Within CCSD(T)//ωB97X-D3(BJ), F⁻ production by DEA to gas-phase GaF₃ with GaF₂ as the neutral fragment (remark: not checked against measurements) is found to have a thermochemical threshold at 0 K of 1.91 eV. Cl⁻ production by DEA to gas-phase SbOCl with SbO as the neutral fragment was studied in ωB97M-V//ωB97X-D3(BJ) (remark: not checked against measurements), where its thermochemical threshold at 0 K equals -0.19 eV. Within PBE0-D3(BJ)//ωB97X-D3(BJ), the gas-phase dissociative ionization e⁻ + Ru(allyl)I(CO)3 → Ru(allyl)(CO)3⁺ + I + 2 e⁻ (remark: not checked against measurements) is found to have a thermochemical threshold at 0 K of 9.24 eV. the gas-phase electron-impact dissociative ionization RuF₃(NH₂) + e⁻ → F⁺ + RuF₂(NH₂) + 2e⁻ was studied in B2GP-PLYP-D3(BJ)//ωB97X-D3(BJ) (remark: not checked against measurements; a ground state's spin is unsure), where its thermochemical threshold at 0 K equals 20.78 eV. the gas-phase ion-pair formation e⁻ + NHEt → C2H5⁺ + NH⁻ + e⁻ (parent molecule: ethylaminyl radical) was studied in ωB97M-V//ωB97X-D3(BJ) (remark: not checked against measurements), where its thermochemical threshold at 0 K equals 11.05 eV. the gas-phase dissociative electron attachment e⁻ + PMe2(NHMe) → PMe(NHMe)⁻ + CH3 was studied in PBE0-D3(BJ)//ωB97X-D3(BJ) (remark: not checked against measurements), where its thermochemical threshold at 0 K equals 2.55 eV. Within PBE0-D3(BJ)//ωB97X-D3(BJ), the gas-phase EI fragmentation PFBr₂ + e⁻ → [PBr₂]⁺ + F + 2e⁻ (remark: not checked against measurements) is found to have a thermochemical threshold at 0 K of 13.20 eV. the gas-phase dissociative electron attachment e⁻ + SnMe3Cl → SnMe3⁻ + Cl was studied in CCSD(T)//ωB97X-D3(BJ) (remark: not checked against measurements), where its thermochemical threshold at 0 K equals 2.64 eV. Within ωB97M-V//ωB97X-D3(BJ), the gas-phase electron-impact dissociative ionization GeHFCl + e⁻ → H⁺ + GeFCl + 2e⁻ (remark: not checked against measurements) is found to have a thermochemical threshold at 0 K of 14.54 eV. Within CCSD(T)//ωB97X-D3(BJ), dissociative electron attachment to gas-phase AuF₃ yielding AuF₂⁻ + F (remark: not checked against measurements) is found to have a thermochemical threshold at 0 K of -2.58 eV. the gas-phase ion-pair formation e⁻ + 1-C4H8 → CH3CH2CHCH⁺ (rearranged) + H⁻ + e⁻ (parent molecule: 1-butene) was studied in B2GP-PLYP-D3(BJ)//ωB97X-D3(BJ) (remark: not checked against measurements), where its thermochemical threshold at 0 K equals 11.27 eV. Within PBE0-D3(BJ)//ωB97X-D3(BJ), the gas-phase dissociative electron attachment e⁻ + SiMe3(dmae) → SiMe2(dmae) + CH3⁻ (dmae: 2-dimethylaminoethoxo) (remark: not checked against measurements) is found to have a thermochemical threshold at 0 K of 3.84 eV. Within PBE0-D3(BJ)//ωB97X-D3(BJ), the gas-phase dissociative electron attachment e⁻ + RhCp(C4H6) → Rh(C4H6) + Cp⁻ (ligand: butadiene) (remark: not checked against measurements) is found to have a thermochemical threshold at 0 K of 2.59 eV. the gas-phase dissociative ionization e⁻ + MoCl2(OMe) → MoCl(OMe) + Cl⁺ + 2 e⁻ was studied in PBE0-D3(BJ)//ωB97X-D3(BJ) (remark: not checked against measurements), where its thermochemical threshold at 0 K equals 17.18 eV. Within r2SCAN-D4//ωB97X-D3(BJ), the gas-phase dissociative ionization e⁻ + MoO2(acac)2 → MoO(acac)2⁺ + O + 2 e⁻ (acac: acetylacetonato) (remark: not checked against measurements) is found to have a thermochemical threshold at 0 K of 11.05 eV. Within r2SCAN-D4//ωB97X-D3(BJ), the gas-phase dissociative electron attachment e⁻ + SiCl3(Me-amd) → SiCl2(Me-amd) + Cl⁻ (Me-amd: N,N'-dimethylacetamidinato) (remark: not checked against measurements) is found to have a thermochemical threshold at 0 K of 0.89 eV. the gas-phase dissociative electron attachment e⁻ + AsMe2(NCO) → AsMe(NCO)⁻ + CH3 was studied in B2GP-PLYP-D3(BJ)//ωB97X-D3(BJ) (remark: not checked against measurements), where its thermochemical threshold at 0 K equals 1.33 eV. Within PBE0-D3(BJ)//ωB97X-D3(BJ), the gas-phase dissociative ionization e⁻ + COS → CO⁺ + S + 2 e⁻ (remark: not checked against measurements) is found to have a thermochemical threshold at 0 K of 17.47 eV. Within r2SCAN-D4//ωB97X-D3(BJ), the gas-phase dissociative electron attachment e⁻ + SiCl(NMe2) → SiCl⁻ + NMe2 (remark: not checked against measurements) is found to have a thermochemical threshold at 0 K of 2.44 eV. electron-impact ion-pair formation from gas-phase Os(OH) giving Os⁺ + OH⁻ was studied in CCSD(T)//ωB97X-D3(BJ) (remark: not checked against measurements; includes a large, rough spin-orbit shift), where its thermochemical threshold at 0 K equals 10.07 eV. the gas-phase dissociative ionization e⁻ + Lu(OH)3 → Lu(OH)2 + OH⁺ + 2 e⁻ was studied in B2GP-PLYP-D3(BJ)//ωB97X-D3(BJ) (remark: not checked against measurements), where its thermochemical threshold at 0 K equals 18.05 eV. Within r2SCAN-D4//ωB97X-D3(BJ), the gas-phase dissociative ionization e⁻ + NHiPr → (CH3)2CNH⁺ + H + 2 e⁻ (parent molecule: isopropylaminyl radical) (remark: not checked against measurements) is found to have a thermochemical threshold at 0 K of 9.89 eV. the gas-phase dissociative electron attachment e⁻ + CuCp(py) → Cu(py) + Cp⁻ (py: pyridine) was studied in B2GP-PLYP-D3(BJ)//ωB97X-D3(BJ) (remark: not checked against measurements), where its thermochemical threshold at 0 K equals 1.60 eV. Within PBE0-D3(BJ)//ωB97X-D3(BJ), the gas-phase dissociative ionization e⁻ + Mg(NEt2)(OH) → Mg(OH) + NEt2⁺ (rearranged) + 2 e⁻ (remark: not checked against measurements) is found to have a thermochemical threshold at 0 K of 7.97 eV. dissociative electron attachment to gas-phase WOCl₄(OH₂) yielding WCl₄(OH₂)⁻ + O was studied in B2GP-PLYP-D3(BJ)//ωB97X-D3(BJ) (remark: not checked against measurements), where its thermochemical threshold at 0 K equals 4.25 eV. the gas-phase dissociative ionization e⁻ + FSO3H → SO2F⁺ + OH + 2 e⁻ (parent molecule: fluorosulfonic acid) was studied in PBE0-D3(BJ)//ωB97X-D3(BJ) (remark: not checked against measurements), where its thermochemical threshold at 0 K equals 14.53 eV. the gas-phase ion-pair formation e⁻ + RhCp(NMe3) → RhCp⁻ + NMe3⁺ + e⁻ was studied in r2SCAN-D4//ωB97X-D3(BJ) (remark: not checked against measurements), where its thermochemical threshold at 0 K equals 7.98 eV. the process e⁻ + TaCl₄(OAc) → TaCl₄⁻ + OAc (DEA, gas phase) was studied in ωB97M-V//ωB97X-D3(BJ) (remark: not checked against measurements; a ground state's spin is unsure), where its thermochemical threshold at 0 K equals 2.39 eV. the gas-phase dissociative ionization e⁻ + Rh(Me-amd)(CO) → Rh(Me-amd) + CO⁺ + 2 e⁻ (Me-amd: N,N'-dimethylacetamidinato) was studied in B2GP-PLYP-D3(BJ)//ωB97X-D3(BJ) (remark: not checked against measurements; a ground state's spin is unsure; spin-contaminated), where its thermochemical threshold at 0 K equals 16.76 eV. Within r2SCAN-D4//ωB97X-D3(BJ), the gas-phase dissociative ionization e⁻ + MoFCl4 → MoFCl3 + Cl⁺ + 2 e⁻ (remark: not checked against measurements) is found to have a thermochemical threshold at 0 K of 15.39 eV. the process e⁻ + MnBr(CO)₃ → MnBr(CO)₂⁻ + CO (DEA, gas phase) was studied in r2SCAN-D4//ωB97X-D3(BJ) (remark: not checked against measurements; the double hybrid and the other functionals disagree; a ground state's spin is unsure), where its thermochemical threshold at 0 K equals -0.44 eV. Within CCSD(T)//ωB97X-D3(BJ), the gas-phase dissociative electron attachment e⁻ + TiMeF → TiMe + F⁻ (remark: not checked against measurements) is found to have a thermochemical threshold at 0 K of 3.21 eV.